formula & symmetry & case & functional & remark & result & expt. \\
\hline
HgTaSeS & P3m1 & (0001) surface & r²SCAN+rVV10 & - & specific surface energy 0.25 J m-2 & - \\
AgCl6Rb2Rh & P-3m1, #164 & - & r²SCAN+rVV10 & - & cell volume per atom 26.6 Å^3/atom & - \\
threefold-coordinated oxygen vacancy adjacent to La in polar HfO2 at Δμ(O) = −2 eV & - & - & VASP (PBEsol, Makov-Payne) & - & thermal ionization energy of the first trapped electron 1.45 eV; relaxation energy of the first added electron 0.964 eV; E_binding 1.63 eV & - \\
Cu2F6Ti & P-31m, #162 & - & r²SCAN+rVV10 & - & total magnetic moment per atom 0.00 Bohr magnetons per atom & - \\
Pb2Pd(311) surface & Fm-3m, #225 & - & r²SCAN+rVV10 & - & specific surface energy 0.81 J m-2 & - \\
MoS2 with 30% WS2, doped with 10^20.7 cm⁻³ Nb, grown at 1100 °C with anion share 0.75 and 10^−4 bar of hydrogen, annealed at 675 °C & - & - & our DFT code (r²SCAN) & hydrogen from H2 or its compound with the anion, whichever gives it the lower chemical potential & log10 p (cm^-3) 20.70; acceptor level above the valence band maximum 0.102 eV; dopant supersaturation -0.113 eV & - \\
C in Al44Ga2In2N48 at +2% strain & - & - & HSE (32% exact exchange) with Kumagai-Oba charge correction & - & depth of the (+/−) level 1.37 eV; correlation energy (U) 0.811 eV & - \\
rhombohedral bismuth triiodide & R-3, #148 & - & DD-r²SCANH with spin-orbit coupling & - & calculated band gap Eg 2.10 eV & optical gap = 1.73 eV (298 K, optical absorption) \\
TbTh2Al6 & P6/mmm & - & r2SCAN meta-GGA & - & ρ_calc 6.27 g/cc; formation energy ΔEcp relative to the most competing phases 34 meV atom⁻¹; DOS at the Fermi level 0.37 per eV per atom & - \\
Nd4OsRu3Si4 & P-4m2, #115 & - & r2SCAN meta-GGA & 4f moments left out & total magnetic moment per atom 0.00 Bohr magnetons per atom & - \\
Rb2Sn2O3 & Cmcm & interstitial H & the study of a defect in HSE06 (on r²SCAN's structures) & - & depth of the defect donor level from the conduction band edge (HSE06 hybrid functional) 0.99 eV; HSE06 defect acceptor level above the VBM 1.27 eV; HSE06 trap depth of the deepest defect level, relative to the nearest band edge 0.99 eV & - \\
InAlS3 & Cc & P on S's site & r2SCAN meta-GGA & - & defect luminescence FWHM at 300 K 0.43 eV; Huang-Rhys factor of the defect 22.9 & - \\